HSE06 hybrid DFT gives F on C's site in C (space group Fd-3m) (charge -1, spin 1, about C3v symmetry) (remark: such values missed their lab check; not corrected for spin contamination) a zero-field splitting D (spin-spin part only) of 3339 MHz and a size of the zero-field splitting E (spin-spin part only) of 0.00 MHz.
r2SCAN on HSE06 geometries gives Cl on C's site next to a vacancy of Si in 4H-SiC (space group P63mc) (4H polytype, charge +2, spin 3/2, on the hexagonal site of Si and the quasi-cubic site of C, about Cs symmetry) (remark: such values missed their lab check; a state with opposed spins is lower; the ground state is unsure; not corrected for spin contamination; values under 150 MHz may be the supercell's) a zero-field splitting D (spin-spin part only) of 1390 MHz and a size of the zero-field splitting E (spin-spin part only) of 5 MHz.